DFT results

compound; space group; functional; valence-band separation E_v1 − E_v2 [eV]
Cs3SbO3; P213; r2SCAN+rVV10; 0.00